DFT results

With HSE06 ΔSCF on r2SCAN geometries, we obtain for an In atom (with a share of the trapped electrons; neighbours O at 2.14, 2.17, 2.19 and 2.22 Å; nearest metal In at 2.71 Å; 3.7 Å from the defect) at an O vacancy holding one H (charge -1; as H on metal; the missing O was bonded to 2 In and 2 Ga; nearest metals Ga at 2.0 Å, In at 2.2 Å, In at 2.4 Å, Ga at 2.5 Å and Ga at 3.3 Å) in amorphous indium gallium oxide with an atomic In:Ga ratio of 3:1 (remark: not checked against measurements; a learned potential made the glass; it may ionize in a larger cell; metals trap two of the electrons, and in HSE06 such forms are almost never as stable as charge +1; includes a lasting rearrangement of the glass; without the cell's charged background, about 0.2 eV higher per unit of positive charge) a core-level In 3d binding-energy shift (relative to its element's mean in the defect-free film) of -0.62 eV.
Calculations on the reaction C5H9O2* + H2O → tBuCOOH + OH* at a full inhibitor layer of pivalic acid (bound by tBuCOOH + NH2* → C5H9O2* + NH3; 3.4 per nm²) on a-Si3N4 with 4.3 NH2/nm² and 4.3 NH/nm² (1.16 nm² cell, gas at 10 Pa) with transition-state theory on optB88-vdW//r2SCAN+rVV10 (remark: r2SCAN+rVV10 missed its lab check on layers' densities and losses; a higher saddle may lie on the way; its edge-sharing tetrahedra may be unusually reactive; one patch of a glass that a learned potential made; the loss may only thin the layer; the slab has a lower form) yield a log10 of the net rate per site in s⁻¹, ignoring competing reactions (150 °C) of -7.9, a log10 of the net rate per site in s⁻¹, ignoring competing reactions (250 °C) of -6.5, a log10 of the net rate per site in s⁻¹, ignoring competing reactions (350 °C) of -5.5 and a log10 of the net rate per site in s⁻¹, ignoring competing reactions (450 °C) of -4.8.
Calculations on the dissociative attachment process e + Si(SiCl3)Cl2 → Cl⁻ + Si(SiCl3)Cl in the gas phase with ωB97M-V//ωB97X-D3(BJ) (remark: not checked against measurements) yield a thermochemical threshold energy at 0 K of -0.24 eV.
Calculations on the etch step HF(g) → F (on 1 Ga) + H (on 1 O) (HF splitting its H-F bond, starting over Ga and O) on amorphous InGaZnO4 with 6.9 OH per nm² (1.16 nm² cell) with r2SCAN+rVV10 (remark: not checked against measurements; one patch of a glass that a learned potential made; the surface is metastable, as it has a lower form) yield an adsorption energy before reaction (negative if bound) of -0.82 eV and a reaction energy (from the separated reactants to the product) of -0.97 eV.